{"compound": "non-crystalline In–Ga–Zn oxide with [In]:[Ga]:[Zn] = 3:1:1", "system": "In atom (neighbours O at 2.11, 2.12, 2.15 and 2.16 Å; nearest metal Zn at 3.28 Å; 2.1 Å from the defect) with the most spin in its sphere at an O vacancy holding one H (charge 0; as H on metal; the missing O was bonded to 3 In; nearest metals In at 2.0 Å, In at 2.1 Å, In at 2.1 Å, Ga at 3.5 Å and In at 3.8 Å)", "method": "r2SCAN", "remark": "a learned potential made the glass; it may ionize in a larger cell; this form is never the stable one in HSE06", "s-orbital spin population in the atom's PAW sphere [electrons]": 0.141, "p contribution to the atom's net spin in its projector augmented-wave (PAW) sphere [electrons]": 0.070, "on-site d spin population (PAW sphere) [electrons]": 0.008}
{"compound": "Al3Ni2", "space_group": "P-3m1", "system": "V_Al defect", "method": "r²SCAN + transition-state theory with r²SCAN vibrations", "remark": "this method missed its lab check on diffusion in compounds", "log10 D_defect (cm²/s) at 300 °C, in-plane (⊥ c)": -8.3}